crystal & space group & system & functional & result \\
\hline
InCuAg2S4(100) slab & No. 82 & 14.0 Å thin film & r2SCAN & avg. NN distance rNN 2.313 Å; z_max − z_min of the slab's atomic positions 14.72 Å; minimum interatomic distance 2.073 Å \\
Sc6Zn5Sn & - & (010) film, about 7 Å thick ({110} on the underlying cubic axes), with Zr for the outermost Sc & PBEsol & avg. NN distance rNN 2.864 Å; thickness between the outermost atoms 4.845 Å; nearest-neighbour separation between a substitutional atom and the host film 2.838 Å \\
In2Te & C2/m & (001) surface, 18.5 Å film & PBEsol & avg. NN distance rNN 3.050 Å; z_max − z_min of the slab's atomic positions 16.18 Å; minimum interatomic distance 3.013 Å \\
Ba3O2 & I41md & (110) surface, 8.2 Å film & r2SCAN & avg. NN distance rNN 2.419 Å; z_max − z_min of the slab's atomic positions 7.823 Å; minimum interatomic distance 2.285 Å \\
BaAgSeF & P4/nmm & (100) surface, 6.5 Å film & HSE06 & avg. NN distance rNN 2.582 Å; z_max − z_min of the slab's atomic positions 4.597 Å; minimum interatomic distance 2.496 Å \\
ordered In0.8Al0.2As(100) slab & No. 82 & 4.7 Å thin film & r2SCAN & avg. NN distance rNN 2.612 Å; z_max − z_min of the slab's atomic positions 3.721 Å; minimum interatomic distance 2.489 Å \\
CdZnS2 & - & (110) film, about 10 Å thick ({21-30} on the underlying hexagonal axes), with Te for the outermost S & PBEsol & avg. NN distance rNN 2.355 Å; thickness between the outermost atoms 11.11 Å; nearest-neighbour separation between a substitutional atom and the host film 2.573 Å \\
LaMg4Ca3(110) slab & No. 123 & 13.8 Å thin film & r2SCAN & avg. NN distance rNN 3.367 Å; z_max − z_min of the slab's atomic positions 11.29 Å; minimum interatomic distance 3.303 Å \\
AlZnFe2(100) slab & No. 119 & 7.2 Å thin film & r2SCAN & avg. NN distance rNN 2.566 Å; z_max − z_min of the slab's atomic positions 5.615 Å; minimum interatomic distance 2.514 Å \\
IrAsTe(110) slab & No. 14 & 13.1 Å thin film & r2SCAN & avg. NN distance rNN 2.481 Å; z_max − z_min of the slab's atomic positions 12.79 Å; minimum interatomic distance 2.315 Å \\
Al2Ti(010) slab & No. 59 & 5.6 Å thin film & r2SCAN & avg. NN distance rNN 2.746 Å; z_max − z_min of the slab's atomic positions 3.848 Å; minimum interatomic distance 2.739 Å \\
Pd6SnSb2 & P-62m & (10-10) surface, 19.3 Å film & r2SCAN & avg. NN distance rNN 2.681 Å; z_max − z_min of the slab's atomic positions 17.31 Å; minimum interatomic distance 2.594 Å \\
SnGa2Te(110) slab & No. 122 & 6.5 Å thin film & r2SCAN & avg. NN distance rNN 2.678 Å; z_max − z_min of the slab's atomic positions 5.714 Å; minimum interatomic distance 2.626 Å \\
Co3Ti & - & (0001) slab, about 8 Å thick, with tantalum in place of the outermost titanium & PBEsol & avg. NN distance rNN 2.456 Å; thickness between the outermost atoms 6.103 Å; nearest-neighbour separation between a substitutional atom and the host film 2.455 Å \\
TaAs(10-10) slab & No. 194 & 14.4 Å thin film & r2SCAN & avg. NN distance rNN 2.574 Å; z_max − z_min of the slab's atomic positions 13.84 Å; minimum interatomic distance 2.485 Å \\
Sn3Pd2(0001) slab & No. 194 & 13.0 Å thin film & r2SCAN & avg. NN distance rNN 2.712 Å \\
Ag3Al7 & C2/m & (110) surface, 11.5 Å film & r2SCAN & avg. NN distance rNN 2.738 Å; z_max − z_min of the slab's atomic positions 10.56 Å; minimum interatomic distance 2.691 Å \\
Sn5NiY3(10-10) slab & No. 189 & 13.3 Å thin film & r2SCAN & avg. NN distance rNN 2.845 Å; z_max − z_min of the slab's atomic positions 11.37 Å; minimum interatomic distance 2.696 Å \\
Sc6Sb5Se & C2/m & (010) surface, 18.3 Å film & r2SCAN & avg. NN distance rNN 2.853 Å; z_max − z_min of the slab's atomic positions 16.85 Å; minimum interatomic distance 2.677 Å \\
HfO2(100) slab & No. 12 & 10.3 Å thin film & r2SCAN & avg. NN distance rNN 2.002 Å; z_max − z_min of the slab's atomic positions 9.543 Å; minimum interatomic distance 1.928 Å \\
AlZr2N(11-20) slab & No. 166 & 6.4 Å thin film & r2SCAN & avg. NN distance rNN 2.334 Å; z_max − z_min of the slab's atomic positions 4.853 Å; minimum interatomic distance 2.110 Å \\
LaBiTe & Pnma & (100) surface, 8.0 Å film & r2SCAN & avg. NN distance rNN 3.261 Å; z_max − z_min of the slab's atomic positions 6.559 Å; minimum interatomic distance 3.143 Å \\
Al2ZnPt3Zr3 & - & (010) slab, t_film ≈ 12 Å, surface ∥ parent {10-10}_hex, Cu replacing the outermost Pt & PBEsol & avg. NN distance rNN 2.612 Å; thickness between the outermost atoms 10.45 Å; nearest-neighbour separation between a substitutional atom and the host film 2.569 Å \\
AgCoRu2(11-20) slab & No. 156 & 8.1 Å thin film & PBEsol & avg. NN distance rNN 2.489 Å; z_max − z_min of the slab's atomic positions 7.111 Å; minimum interatomic distance 2.317 Å \\
LaSeCl & Pnma & (100) surface, 15.0 Å film & HSE06 & avg. NN distance rNN 2.967 Å; z_max − z_min of the slab's atomic positions 14.16 Å; minimum interatomic distance 2.846 Å \\
antifluorite Rb2O(110) slab & - & 4.7 Å thin film & HSE06 & avg. NN distance rNN 2.657 Å; z_max − z_min of the slab's atomic positions 2.544 Å; minimum interatomic distance 2.657 Å \\
Al2Ba3Ge4(010) slab & No. 12 & 6.5 Å thin film & PBEsol & avg. NN distance rNN 2.779 Å; z_max − z_min of the slab's atomic positions 4.986 Å; minimum interatomic distance 2.509 Å \\
Heusler SnPd2Hf(110) slab & - & 4.6 Å thin film & r2SCAN & avg. NN distance rNN 2.711 Å; z_max − z_min of the slab's atomic positions 2.630 Å; minimum interatomic distance 2.638 Å \\
BiPd7Te2(100) slab & No. 139 & 6.5 Å thin film & r2SCAN & avg. NN distance rNN 2.675 Å; z_max − z_min of the slab's atomic positions 5.180 Å; minimum interatomic distance 2.604 Å \\
Cu5NiPt2(11-20) slab & No. 160 & 6.6 Å thin film & r2SCAN & avg. NN distance rNN 2.460 Å; z_max − z_min of the slab's atomic positions 5.346 Å; minimum interatomic distance 2.403 Å \\
Pt4Ag & I4/m & (100) surface, 9.4 Å film & r2SCAN & avg. NN distance rNN 2.682 Å; z_max − z_min of the slab's atomic positions 8.418 Å; minimum interatomic distance 2.625 Å \\
BaBi2O4 & R-3m & sheet, 3 layers & HSE06+D3 & avg. NN distance rNN 2.187 Å; thickness between the outermost atoms 27.43 Å; average interlayer spacing 10.39 Å \\